Calculated properties

Rh(EtCp)(chd)/purge/O₃/purge sequence for thermal Rh ALD on Rh(100), doses: 10 Pa for 2 s then 100 Pa for 10 s, with 5 s purges, chd: 1,3-cyclohexadiene / a mean-field microkinetic model on r2SCAN+rVV10//rev-vdW-DF2 (worse than guessing on published processes) (remark: this model missed its lab check; the model has no sink for the precursor's carbon, so any that stays limits growth; saturation is unsure, as dense layers rebuild the surface; self-limited growth) / net growth per cycle (GPC) of Rh at 300 °C 2.7 atoms/nm² / net growth per cycle (GPC) of Rh at 400 °C 2.4 atoms/nm²